Computed values

La2Pt6Zn [P-3m1, #164], (0001) surface, 12.1 Å thick film; DFT (PBEsol); surface energy: 1.03 J/m2